DFT results

Compound & Space group & Case & Method & N(E) within ~0.2 eV of E_F [states/eV per atom] \\
\hline
NiAs-type AlP & - & (10-10) facet, d_slab = 15.5 Å & r2SCAN meta-GGA & 0.173 \\
Mo₃V & Immm & (010) facet, d_slab = 10.9 Å & N12 & 0.855 \\
Ir₅MoV₄ & P4/mmm & (101) facet, d_slab = 5.4 Å & DFT (PBEsol) & 1.194 \\
MgZrSb & - & (100) film, about 11 Å thick (on the ordered crystal's own axes) & DFT-LDA & 0.508 \\